DFT results

MgCdTe2 (space group I-42d) by DFT (LDA) → K_0 43 GPa
Ag2ReCl6 (space group R-3, no. 148), 2D sheet, 1 layer by r2SCAN+rVV10 → net magnetic moment μ 0.33 μ_B/atom